HSE06-D3(BJ)//r2SCAN+rVV10 run on OH-terminated α-cristobalite SiO2(101) with 4.9 OH nm⁻² as single silanols, reaction O-SiF3* + H2O → O-SiF2(OH)* + HF (co-reactant's ligand exchange; following O-H* + SiF4 → O-SiF3* + HF; the grafted Si is bonded to one O of the surface), simulation box cross-sectional area: 1.63 nm2 (remark: not checked against measurements) finished: pre-reaction adsorption energy (negative = energetically favorable) = -0.73 eV, overall reaction energy ΔE (isolated reactants → isolated products) = 0.09 eV, net energy change from isolated reactants to isolated products at the most favorable site examined = 0.04 eV, reaction energy from isolated reactants to adsorbed products (before desorption) = -0.56 eV, desorption energy of the gas-phase product = 0.65 eV